r²SCAN gives Th3ZrS4 (space group Cmmm) a D$_{calc}$ of 8.63 g/cm3, an energy relative to competing phases of 94 meV per atom, a cohesion energy of 6.32 eV atom⁻¹ and a total DOS at the Fermi energy of 0.60 per eV per atom.
r²SCAN predicts that AgSbP$_{14}$ (space group Pnma, orthorhombic) has a D$_{calc}$ of 3.08 g/cm3, an energy relative to competing phases of -16 meV per atom and a cohesion energy of 3.34 eV atom⁻¹.
r²SCAN gives LaNiGe$_{3}$ (lanthanum nickel germanide) (space group I4mm, tetragonal) a D$_{calc}$ of 7.34 g/cm3, an energy relative to competing phases of 12 meV per atom, a cohesion energy of 4.68 eV atom⁻¹ and a total DOS at the Fermi energy of 0.22 per eV per atom.
r²SCAN gives La$_{2}$In intermetallic (space group P6$_{3}$/mmc, hexagonal) a D$_{calc}$ of 6.57 g/cm3 and a cohesion energy of 3.90 eV atom⁻¹.
rev-vdW-DF2 gives K$_{2}$CdI$_{2}$F$_{2}$ (space group I4/mmm, tetragonal) a D$_{calc}$ of 4.28 g/cm3 and an energy relative to competing phases of 1 meV per atom.
r²SCAN gives Lu$_{2}$Zr$_{3}$Pt$_{3}$ intermetallic (space group Cmcm, orthorhombic) a D$_{calc}$ of 12.18 g/cm3, a cohesion energy of 6.34 eV atom⁻¹ and a total DOS at the Fermi energy of 1.043 per eV per atom.
r2SCAN+rVV10 gives Rb$_{2}$SnCl$_{4}$ (rubidium tin chloride) (space group Fmm2, orthorhombic) a D$_{calc}$ of 2.92 g/cm3 and a cohesion energy of 3.28 eV atom⁻¹.
Experiment gives Yb (fcc, Fm-3m) a density of 6.97 g/cm³ (298 K) and a cohesive energy of 152.3 kJ/mol (sublimation enthalpy at 298 K). r2SCAN+rVV10 predicts that Yb (space group Fm-3m) has a D$_{calc}$ of 8.45 g/cm3, a cohesion energy of 2.24 eV atom⁻¹ and a total DOS at the Fermi energy of 0.702 per eV per atom.
GGA-PBE predicts that CsOs$_{4}$P$_{3}$ (cesium osmium phosphide) (space group P4/mmm, tetragonal) has a D$_{calc}$ of 10.22 g/cm3, an energy relative to competing phases of 230 meV per atom, a cohesion energy of 5.70 eV atom⁻¹ and a total DOS at the Fermi energy of 0.79 per eV per atom.
r2SCAN+rVV10 predicts that NaZnP (space group P4/nmm) has a D$_{calc}$ of 3.62 g/cm3, an energy relative to competing phases of 12 meV per atom and a cohesion energy of 2.65 eV atom⁻¹.
r²SCAN predicts that TiNbNiSi$_{2}$ (titanium niobium nickel silicide) (space group Cm, monoclinic) has a D$_{calc}$ of 5.90 g/cm3, an energy relative to competing phases of 97 meV per atom, a cohesion energy of 5.73 eV atom⁻¹ and a total DOS at the Fermi energy of 0.44 per eV per atom.
r²SCAN gives RbAuF6 (space group Pa-3) (no spin) a D$_{calc}$ of 4.94 g/cm3 and a cohesion energy of 2.87 eV atom⁻¹.
r²SCAN predicts that AcRhSi3 (space group I4mm) has a D$_{calc}$ of 7.27 g/cm3, a cohesion energy of 5.38 eV atom⁻¹ and a total DOS at the Fermi energy of 0.344 per eV per atom.
r2SCAN+D4 predicts that NbMoO$_{5}$Cl (space group Pm, monoclinic) has a D$_{calc}$ of 3.97 g/cm3 and an energy relative to competing phases of 44 meV per atom.
r²SCAN predicts that AcCuTe2 (space group P21/c) has a D$_{calc}$ of 7.47 g/cm3, an energy relative to competing phases of 61 meV per atom and a cohesion energy of 4.18 eV atom⁻¹.
r2SCAN+U predicts that Bi$_{2}$Co$_{2}$Ga$_{2}$O$_{9}$ (bismuth cobalt gallium oxide) (space group Pbam, orthorhombic) has a D$_{calc}$ of 7.40 g/cm3 and an energy relative to competing phases of 20 meV per atom.
r²SCAN gives LaPd3Al2 (space group P6/mmm) a D$_{calc}$ of 7.75 g/cm3, a cohesion energy of 4.80 eV atom⁻¹ and a total DOS at the Fermi energy of 0.498 per eV per atom.
GGA-PBE predicts that CsTi$_{3}$Bi$_{5}$ intermetallic (space group P6/mmm, hexagonal) has a D$_{calc}$ of 7.50 g/cm3, an energy relative to competing phases of -89 meV per atom, a cohesion energy of 3.57 eV atom⁻¹ and a total DOS at the Fermi energy of 0.59 per eV per atom.
r²SCAN predicts that Ba3AuH5 (space group P4/mmm) has a D$_{calc}$ of 5.36 g/cm3 and a cohesion energy of 2.91 eV atom⁻¹.
r2SCAN+rVV10 gives L12 TiPd$_{3}$ a D$_{calc}$ of 10.45 g/cm3, an energy relative to competing phases of 9 meV per atom, a cohesion energy of 5.22 eV atom⁻¹ and a total DOS at the Fermi energy of 0.29 per eV per atom.
r²SCAN predicts that CaNiSi (calcium nickel silicide) (space group Pnma, orthorhombic) has a D$_{calc}$ of 4.15 g/cm3, an energy relative to competing phases of 84 meV per atom, a cohesion energy of 4.31 eV atom⁻¹ and a total DOS at the Fermi energy of 0.58 per eV per atom.
r2SCAN+rVV10 predicts that KAcTe2 (space group Fm-3m) has a D$_{calc}$ of 6.39 g/cm3, an energy relative to competing phases of 161 meV per atom and a cohesion energy of 4.04 eV atom⁻¹.
r2SCAN+rVV10 predicts that Na3ErCl6 (space group P-3c1) has a D$_{calc}$ of 3.01 g/cm3 and an energy relative to competing phases of 6 meV per atom.
r²SCAN predicts that Ti$_{3}$Nb$_{2}$Ga$_{3}$ intermetallic (space group P6$_{3}$/mcm, hexagonal) has a D$_{calc}$ of 6.61 g/cm3, an energy relative to competing phases of 63 meV per atom, a cohesion energy of 4.85 eV atom⁻¹ and a total DOS at the Fermi energy of 0.32 per eV per atom.